Calculated properties

formula & space group & theory & result \\
\hline
Au$_{4}$Sr & I4/mmm, No. 139 & r2SCAN & interband part of Im ε(ω) at a photon energy of 3 eV 6.2; interband part of Im ε(ω) at a photon energy of 5 eV 5.1 \\
W$_{3}$InTe$_{3}$ & P6$_{3}$/m, No. 176 & r2SCAN+rVV10 & interband part of Im ε(ω) at a photon energy of 3 eV 18; interband part of Im ε(ω) at a photon energy of 5 eV 15 \\
Ga$_{2}$Ir$_{7}$La$_{3}$ & R$\bar{3}$m, No. 166 & r2SCAN & interband part of Im ε(ω) at a photon energy of 0.5 eV 77; interband part of Im ε(ω) at a photon energy of 0.75 eV 64; interband part of Im ε(ω) at a photon energy of 1 eV 53; interband part of Im ε(ω) at a photon energy of 1.25 eV 44; interband part of Im ε(ω) at a photon energy of 1.5 eV 49; interband part of Im ε(ω) at a photon energy of 2 eV 28 \\
GaBaSi & P$\bar{6}$m2, No. 187 & r2SCAN & interband part of Im ε(ω) at a photon energy of 0.5 eV 0.07; interband part of Im ε(ω) at a photon energy of 0.75 eV 2.0; interband part of Im ε(ω) at a photon energy of 1 eV 15; interband part of Im ε(ω) at a photon energy of 1.25 eV 10; interband part of Im ε(ω) at a photon energy of 1.5 eV 8.5; interband part of Im ε(ω) at a photon energy of 2 eV 13 \\
SnMoNb$_{2}$ & P4$_{2}$/mmc, No. 131 & r2SCAN & interband part of Im ε(ω) at a photon energy of 0.5 eV 88; interband part of Im ε(ω) at a photon energy of 0.75 eV 63; interband part of Im ε(ω) at a photon energy of 1 eV 46; interband part of Im ε(ω) at a photon energy of 1.25 eV 42; interband part of Im ε(ω) at a photon energy of 1.5 eV 37; interband part of Im ε(ω) at a photon energy of 2 eV 26 \\
Ag$_{2}$Mg$_{5}$ & C2/c, No. 15 & r2SCAN & interband part of Im ε(ω) at a photon energy of 3 eV 4.7; interband part of Im ε(ω) at a photon energy of 5 eV 1.0 \\
Pt$_{2}$SrP$_{2}$ & P4/nmm, No. 129 & r2SCAN & interband part of Im ε(ω) at a photon energy of 3 eV 7.2; interband part of Im ε(ω) at a photon energy of 5 eV 7.0 \\
Mg2Cu3Zn & R-3m & r2SCAN & interband part of Im ε(ω) at a photon energy of 0.5 eV 59; interband part of Im ε(ω) at a photon energy of 0.75 eV 38; interband part of Im ε(ω) at a photon energy of 1 eV 19; interband part of Im ε(ω) at a photon energy of 1.25 eV 22; interband part of Im ε(ω) at a photon energy of 1.5 eV 20; interband part of Im ε(ω) at a photon energy of 2 eV 10 \\
Pt$_{3}$HfY$_{2}$Si$_{4}$ & P$\bar{4}$m2, No. 115 & r2SCAN & interband part of Im ε(ω) at a photon energy of 0.5 eV 38; interband part of Im ε(ω) at a photon energy of 0.75 eV 30; interband part of Im ε(ω) at a photon energy of 1 eV 27; interband part of Im ε(ω) at a photon energy of 1.25 eV 21; interband part of Im ε(ω) at a photon energy of 1.5 eV 24; interband part of Im ε(ω) at a photon energy of 2 eV 19 \\
GaZnZr$_{2}$ & P2$_{1}$/m, No. 11 & r2SCAN & interband part of Im ε(ω) at a photon energy of 3 eV 10; interband part of Im ε(ω) at a photon energy of 5 eV 9.6 \\
Y$_{4}$AsS$_{2}$ & C2/m, No. 12 & r2SCAN & interband part of Im ε(ω) at a photon energy of 0.5 eV 36; interband part of Im ε(ω) at a photon energy of 0.75 eV 26; interband part of Im ε(ω) at a photon energy of 1 eV 23; interband part of Im ε(ω) at a photon energy of 1.25 eV 17; interband part of Im ε(ω) at a photon energy of 1.5 eV 12; interband part of Im ε(ω) at a photon energy of 2 eV 9.3 \\
In$_{3}$Ca$_{4}$Ge & Pmm2, No. 25 & r2SCAN & interband part of Im ε(ω) at a photon energy of 3 eV 9.7; interband part of Im ε(ω) at a photon energy of 5 eV 5.9 \\
PdPt3 & Cmmm & r2SCAN & interband part of Im ε(ω) at a photon energy of 3 eV 11; interband part of Im ε(ω) at a photon energy of 5 eV 4.3 \\
CaBi2Sb & P4/mmm & r2SCAN+rVV10 & interband part of Im ε(ω) at a photon energy of 0.5 eV 75; interband part of Im ε(ω) at a photon energy of 0.75 eV 67; interband part of Im ε(ω) at a photon energy of 1 eV 44; interband part of Im ε(ω) at a photon energy of 1.25 eV 39; interband part of Im ε(ω) at a photon energy of 1.5 eV 36; interband part of Im ε(ω) at a photon energy of 2 eV 17 \\
AuPt$_{4}$Ni$_{5}$ & P4/mmm, No. 123 & r2SCAN & interband part of Im ε(ω) at a photon energy of 0.5 eV 92; interband part of Im ε(ω) at a photon energy of 0.75 eV 52; interband part of Im ε(ω) at a photon energy of 1 eV 40; interband part of Im ε(ω) at a photon energy of 1.25 eV 34; interband part of Im ε(ω) at a photon energy of 1.5 eV 31; interband part of Im ε(ω) at a photon energy of 2 eV 19 \\
SrAgCl4 & Pmmn & r2SCAN+rVV10 & interband part of Im ε(ω) at a photon energy of 0.5 eV 0.97; interband part of Im ε(ω) at a photon energy of 0.75 eV 1.3; interband part of Im ε(ω) at a photon energy of 1 eV 2.4; interband part of Im ε(ω) at a photon energy of 1.25 eV 3.1; interband part of Im ε(ω) at a photon energy of 1.5 eV 2.8; interband part of Im ε(ω) at a photon energy of 2 eV 1.7 \\
Hf$_{4}$AlS$_{8}$ & F$\bar{4}$3m, No. 216 & r2SCAN & interband part of Im ε(ω) at a photon energy of 3 eV 3.1; interband part of Im ε(ω) at a photon energy of 5 eV 3.1 \\
TiAu$_{3}$Te$_{4}$ & P$\bar{4}$3m, No. 215 & r2SCAN+rVV10 & interband part of Im ε(ω) at a photon energy of 3 eV 5.9; interband part of Im ε(ω) at a photon energy of 5 eV 5.3 \\
CoPd4Pt4 & I4/mmm & r2SCAN & interband part of Im ε(ω) at a photon energy of 0.5 eV 106; interband part of Im ε(ω) at a photon energy of 0.75 eV 64; interband part of Im ε(ω) at a photon energy of 1 eV 50; interband part of Im ε(ω) at a photon energy of 1.25 eV 39; interband part of Im ε(ω) at a photon energy of 1.5 eV 33; interband part of Im ε(ω) at a photon energy of 2 eV 23 \\
Mo2C & P-3m1 & r2SCAN & interband part of Im ε(ω) at a photon energy of 0.5 eV 45; interband part of Im ε(ω) at a photon energy of 0.75 eV 41; interband part of Im ε(ω) at a photon energy of 1 eV 29; interband part of Im ε(ω) at a photon energy of 1.25 eV 31; interband part of Im ε(ω) at a photon energy of 1.5 eV 41; interband part of Im ε(ω) at a photon energy of 2 eV 27 \\
Sc$_4$Ni$_2$RhIn & R$\bar{3}$m & r2SCAN & interband part of Im ε(ω) at a photon energy of 3 eV 11; interband part of Im ε(ω) at a photon energy of 5 eV 10 \\
In$_{3}$Mg$_{2}$Ba & Cmcm, No. 63 & r2SCAN & interband part of Im ε(ω) at a photon energy of 3 eV 11; interband part of Im ε(ω) at a photon energy of 5 eV 3.0 \\
In$_{4}$Pd$_{2}$NiSr & R$\bar{3}$m, No. 166 & r2SCAN & interband part of Im ε(ω) at a photon energy of 0.5 eV 47; interband part of Im ε(ω) at a photon energy of 0.75 eV 41; interband part of Im ε(ω) at a photon energy of 1 eV 23; interband part of Im ε(ω) at a photon energy of 1.25 eV 18; interband part of Im ε(ω) at a photon energy of 1.5 eV 14; interband part of Im ε(ω) at a photon energy of 2 eV 12 \\
ZnRu$_{5}$Y$_{6}$ & Immm, No. 71 & r2SCAN & interband part of Im ε(ω) at a photon energy of 3 eV 11; interband part of Im ε(ω) at a photon energy of 5 eV 9.1 \\
Cu3Ag4 & I4mm & r2SCAN & interband part of Im ε(ω) at a photon energy of 3 eV 4.8; interband part of Im ε(ω) at a photon energy of 5 eV 4.2 \\
Al$_{3}$CuRh$_{2}$Zr$_{3}$ & P$\bar{6}$2m, No. 189 & r2SCAN & interband part of Im ε(ω) at a photon energy of 3 eV 14; interband part of Im ε(ω) at a photon energy of 5 eV 9.6 \\
HfTiAs2 & R3m & r2SCAN & interband part of Im ε(ω) at a photon energy of 0.5 eV 37; interband part of Im ε(ω) at a photon energy of 0.75 eV 53; interband part of Im ε(ω) at a photon energy of 1 eV 38; interband part of Im ε(ω) at a photon energy of 1.25 eV 31; interband part of Im ε(ω) at a photon energy of 1.5 eV 24; interband part of Im ε(ω) at a photon energy of 2 eV 17 \\
Sn$_{4}$CuIr$_{3}$Ca$_{2}$ & P$\bar{4}$m2, No. 115 & r2SCAN & interband part of Im ε(ω) at a photon energy of 3 eV 8.2; interband part of Im ε(ω) at a photon energy of 5 eV 6.8 \\
InZn$_{5}$Ag$_{6}$ & Cmmm, No. 65 & r2SCAN & interband part of Im ε(ω) at a photon energy of 0.5 eV 55; interband part of Im ε(ω) at a photon energy of 0.75 eV 20; interband part of Im ε(ω) at a photon energy of 1 eV 8.2; interband part of Im ε(ω) at a photon energy of 1.25 eV 6.0; interband part of Im ε(ω) at a photon energy of 1.5 eV 13; interband part of Im ε(ω) at a photon energy of 2 eV 14 \\
GaIn$_{4}$Ag$_{2}$ & C2/m, No. 12 & r2SCAN & interband part of Im ε(ω) at a photon energy of 0.5 eV 112; interband part of Im ε(ω) at a photon energy of 0.75 eV 88; interband part of Im ε(ω) at a photon energy of 1 eV 76; interband part of Im ε(ω) at a photon energy of 1.25 eV 63; interband part of Im ε(ω) at a photon energy of 1.5 eV 39; interband part of Im ε(ω) at a photon energy of 2 eV 20 \\
In$_{8}$Ag$_{2}$Cu$_{3}$ & Cmmm, No. 65 & r2SCAN & interband part of Im ε(ω) at a photon energy of 0.5 eV 116; interband part of Im ε(ω) at a photon energy of 0.75 eV 46; interband part of Im ε(ω) at a photon energy of 1 eV 41; interband part of Im ε(ω) at a photon energy of 1.25 eV 45; interband part of Im ε(ω) at a photon energy of 1.5 eV 38; interband part of Im ε(ω) at a photon energy of 2 eV 22 \\
NiFe$_{2}$Mn & I4/mmm, No. 139 & r2SCAN & interband part of Im ε(ω) at a photon energy of 0.5 eV 21; interband part of Im ε(ω) at a photon energy of 0.75 eV 24; interband part of Im ε(ω) at a photon energy of 1 eV 26; interband part of Im ε(ω) at a photon energy of 1.25 eV 34; interband part of Im ε(ω) at a photon energy of 1.5 eV 35; interband part of Im ε(ω) at a photon energy of 2 eV 28 \\